Calculated properties

Formula	Space group	Case	Method	Average nearest-neighbor outward relaxation at the defect site [Å]	Maximum change in position of a host atom [Å]
Ti2WMn3	P4/mmm	neutral Mn vacancy (8-fold site), 24-atom cell	r²SCAN	-0.049	0.056
LaRh2NiGa4	R-3m	neutral missing Ga atom (v_{Ga}) (13-fold site), simulation box of 32 atoms	r²SCAN	-0.033	0.106
Y2IrRh3Ge4	P-4m2	neutral Y vacancy, 30-atom cell	r²SCAN	0.004	0.068
Mo2N3	Cm	neutral missing Mo atom (v_{Mo}) (site 1 of 3), simulation box of 30 atoms	r²SCAN	0.051	0.533
ordered Hg0.375Zn0.625S0.75Se0.25	P3m1	neutral missing Zn atom (v_{Zn}) (site 4 of 5), simulation box of 48 atoms	r²SCAN	-0.079	0.449
Ge2Si3C3	Amm2	neutral C vacancy (site 2 of 2), 32-atom cell	GGA-PBEsol	-0.037	0.254
RhGaSb	F-43m	neutral Sb vacancy, 24-atom cell	r²SCAN	0.072	0.099
ordered GaAs0.8Sb0.2	I-4	neutral Ga-on-Sb antisite (Ga_{Sb}), simulation box of 40 atoms	r²SCAN	-0.157	0.158
Sc3GaAl2N6	P-3m1	neutral missing Sc atom (v_{Sc}) (site 2 of 2), simulation box of 48 atoms	r²SCAN	0.077	0.096
CoNiCu2	P3m1	neutral Ni vacancy, 36-atom cell	r²SCAN	-0.024	0.040
Sc6PdSi2	P31m	neutral missing Sc atom (v_{Sc}) (11-fold site), simulation box of 27 atoms	r²SCAN	-0.035	0.472
Cu4GaGe	C2/m	neutral missing Ga atom (v_{Ga}), simulation box of 24 atoms	r²SCAN	-0.095	0.356
CoPdGe4	R-3m	neutral Pd-on-Co antisite (Pd_{Co}), simulation box of 24 atoms	r²SCAN	0.106	0.121
Ta6PtSn	Pm-3	neutral Sn-on-Pt antisite (Sn_{Pt}), simulation box of 32 atoms	r²SCAN	0.024	0.032
Co3PdNi3	R3	neutral missing Pd atom (v_{Pd}), simulation box of 28 atoms	r²SCAN	-0.082	0.110
ordered Si0.5Ge0.25Sn0.25	I212121	neutral Ge-on-Si antisite (Ge_{Si}) (next to 2 Ge and 2 Si), simulation box of 32 atoms	r²SCAN	0.041	0.042
TaSnPt2Se8	Pm	neutral Ta-on-Pt antisite (Ta_{Pt}) (site 1 of 2), simulation box of 24 atoms	r2SCAN+D3(BJ)	0.073	0.223
ZrRu2Sn	P4/mmm	neutral Ru vacancy, 32-atom cell	r²SCAN	-0.050	0.058
YCuSi	P4/nmm	neutral missing Cu atom (v_{Cu}), simulation box of 24 atoms	r²SCAN	0.012	0.134
TiTaNbC3	P3m1	neutral missing C atom (v_{C}) (site 3 of 6), simulation box of 48 atoms	r²SCAN	0.094	0.095
Au2Cu	P-62m	neutral missing Cu atom (v_{Cu}) (site 2 of 2), simulation box of 27 atoms	r²SCAN	-0.011	0.105
Hf2MoPt	P4/mmm	neutral Pt vacancy, 32-atom cell	r²SCAN	-0.021	0.031
IrB3	P63/mmc	neutral missing B atom (v_{B}) (6-fold site), simulation box of 32 atoms	r²SCAN	-0.001	0.106
TiRhCu	I4mm	neutral Cu-on-Ti antisite (Cu_{Ti}), simulation box of 27 atoms	r²SCAN	-0.017	0.104
Mg6VFeO8	P4/mmm	neutral Mg vacancy (site 1 of 3), 32-atom cell	r²SCAN	0.121	0.170
ScPd2AgGa2	P-3m1	neutral Pd-on-Ag antisite (Pd_{Ag}), simulation box of 36 atoms	r²SCAN	-0.024	0.119
RuRh2NiAl4	Amm2	neutral missing Al atom (v_{Al}) (site 1 of 2), simulation box of 32 atoms	r²SCAN	-0.004	0.048
ordered In0.25Ga0.75S	R3m	neutral missing In atom (v_{In}), simulation box of 32 atoms	r2SCAN+D3(BJ)	0.157	1.326
CaPt3B	P-31m	neutral missing Ca atom (v_{Ca}) (14-fold site), simulation box of 30 atoms	r²SCAN	-0.056	0.622
Pt4NiAu	P4/mmm	neutral Pt vacancy (next to 4 Ni and 8 Pt), 24-atom cell	r²SCAN	-0.037	0.061
GaBP2	Pmc21	neutral missing B atom (v_{B}), simulation box of 32 atoms	r²SCAN	-0.044	0.284
TiRu3O8	P2/m	neutral missing Ti atom (v_{Ti}), simulation box of 48 atoms	r²SCAN	0.229	0.238